r2SCAN with HSE06 band edges predicts that Va_O in magnesium selenate (Pnma, orthorhombic) (4c (0.12, 0.25, 0.79)) (remark: further charges may be stable) has a photoluminescence linewidth at 300 K for recombination of a conduction-band electron with the defect in charge state +1 of 0.68 eV.
r2SCAN predicts that recoil-free γ-ray resonance absorption by iridium-193 in La8IrPd2 (C2/m, monoclinic) has a quadrupole splitting (QS) at the Ir site of -2.29 mm/s, an electric field gradient Vzz at Ir of -14.4 ×10²¹ V/m² and an EFG asymmetry (Ir) of 0.44.
r2SCAN predicts that rhodium sulphate (R-3, rhombohedral) (T = 600 K) has an intragranular κ_lat along the a axis (grain size 100 nm) of 1.4 W m-1 K-1, a b-axis lattice thermal conductivity of a single 100 nm grain of 1.4 W m-1 K-1 and a phonon thermal conductivity in the c direction inside one 100 nm grain of 1.5 W m-1 K-1.
r2SCAN gives YBO2Se (Cmc21) (at 300 K) a median group velocity of heat-carrying phonons along the direction of lowest thermal conductivity of 2.1 km s⁻¹.
r2SCAN predicts that cadmium hexacyanoruthenate(II) (P-31m, trigonal) (T = 300 K) has a Γ_4ph as a percentage of Γ_total for heat-carrying phonons of 12 and an off-diagonal contribution to lattice thermal conductivity in percent of 10.
r2SCAN+rVV10 gives recoil-free γ-ray resonance absorption by gold-197 in NaHgAuSe2 (Pccm, orthorhombic) a quadrupole splitting (QS) at the Au site of -5.79 mm/s, an electric field gradient Vzz at Au of -54.6 ×10²¹ V/m² and an EFG asymmetry (Au) of 0.01.
r2SCAN+SOC gives Ti7Sn3O20 (Cmmm, orthorhombic) a thermoelectric power of the undoped crystal parallel to the a axis at 900 K of -48 μV K⁻¹, an intrinsic Sbb(900 K) of 608 μV K⁻¹ and an intrinsic c-axis thermopower at 900 K of -738 μV K⁻¹.
r2SCAN predicts that Ag3Au2In2 (C2/m, monoclinic) has an electric field gradient Vzz at Au of 4.34 ×10²¹ V/m², an EFG asymmetry (Au) of 0.27, an unsigned quadrupole coupling constant (QCC) of Au of 57.4 MHz and a frequency of the uppermost Au NQR line of 29.1 MHz.
r2SCAN predicts that YMg2Ir (Cmcm) has an electric field gradient Vzz at Ir of 15.0 ×10²¹ V/m², an EFG asymmetry (Ir) of 0.82, an unsigned quadrupole coupling constant (QCC) of Ir of 296 MHz and a frequency of the uppermost Ir NQR line of 164 MHz.
HSE06+SOC gives holes in NaCuO2 (C2/m) a 600 K Seebeck coefficient when doped to 1e+18 carriers per cubic centimeter of 832 μV K⁻¹, a 600 K Seebeck coefficient when doped to 1e+19 carriers per cubic centimeter of 634 μV K⁻¹, a 600 K Seebeck coefficient when doped to 1e+20 carriers per cubic centimeter of 437 μV K⁻¹ and a 600 K Seebeck coefficient when doped to 1e+21 carriers per cubic centimeter of 252 μV K⁻¹.
r2SCAN+rVV10 predicts that I41md NbP(001) on Fm-3m NdSe(100) (remark: the work of separation and contact potential missed their lab checks) has a work of separation W_sep of 1.56 J/m^2 and a contact potential difference Φ(NbP) − Φ(NdSe) of 2.06 eV.
r2SCAN predicts that Zr4FeGa (P4/mcc, tetragonal) has a mean spins by Hirshfeld partitioning (Fe) of 2.02 μB.
r2SCAN gives Ti6ZnSb (Pm-3, cubic) a total spin magnetic moment with spin-orbit coupling of 1.00 μB per formula unit.
r2SCAN gives recoil-free γ-ray resonance absorption by gold-197 in Hf2RhAu (C2/m, monoclinic) a quadrupole splitting (QS) at the Au site of 3.49 mm/s, an electric field gradient Vzz at Au of 32.1 ×10²¹ V/m² and an EFG asymmetry (Au) of 0.38.
r2SCAN+SOC predicts that FePd12Cu3 (P4/mmm, tetragonal) has an anisotropy constant K of -0.25 MJ/m³ and a magnetic anisotropy energy (MAE) of -0.36 meV per magnetic atom.
r2SCAN predicts that Pt2PdSi (Cmcm, orthorhombic) has an EFG asymmetry (Si) of 0.21.
r2SCAN+rVV10 predicts that Tl2HgBr2 (P21/m) has an electric field gradient Vzz at Hg of 2.93 ×10²¹ V/m², an EFG asymmetry (Hg) of 0.23, an unsigned quadrupole coupling constant (QCC) of Hg of 27.4 MHz and a frequency of the uppermost Hg NQR line of 13.8 MHz.
r2SCAN+rVV10 predicts that Sr6PtAs2N (P21/c, monoclinic) has a dNN(Sr–N) of 2.58 Å, a dNN(Sr–Pt) of 2.95 Å and a dNN(Sr–As) of 3.11 Å.
r2SCAN gives Ba2LaRh (P4/nmm, tetragonal) an electric field gradient Vzz at La of 4.83 ×10²¹ V/m², an EFG asymmetry (La) of 0.00, an unsigned quadrupole coupling constant (QCC) of La of 24.0 MHz, a frequency of the uppermost La NQR line of 5.15 MHz, an electric field gradient Vzz at Rh of 3.50 ×10²¹ V/m² and an EFG asymmetry (Rh) of 0.00.
r2SCAN+SOC gives Mn3Fe (Cmcm, orthorhombic) a Fe orbital magnetic moment (spin quantization axis along a) of 0.046 Bohr magnetons and an orbital magnetic moment of iron with spins along c of 0.043 Bohr magnetons.
r2SCAN+SOC gives VMnAl (I4mm, tetragonal) an orbital magnetic moment of manganese with spins along c of 0.012 Bohr magnetons and a Mn orbital magnetic moment (spin quantization axis along a) of 0.011 Bohr magnetons.
r2SCAN+SOC gives ScMn2GeC (Cmcm) a Mn orbital magnetic moment (spin quantization axis along a) of 0.010 Bohr magnetons and an orbital magnetic moment of manganese with spins along c of 0.007 Bohr magnetons.
r2SCAN+rVV10 gives IrIn4S2 (C2/m, monoclinic) an electric field gradient Vzz at Ir of -28.6 ×10²¹ V/m², an EFG asymmetry (Ir) of 0.18, an unsigned quadrupole coupling constant (QCC) of Ir of 563 MHz and a frequency of the uppermost Ir NQR line of 283 MHz.
r2SCAN predicts that TiIrAl (P63/mmc, hexagonal) has an electric field gradient Vzz at Ir of 24.5 ×10²¹ V/m² and an EFG asymmetry (Ir) of 0.00.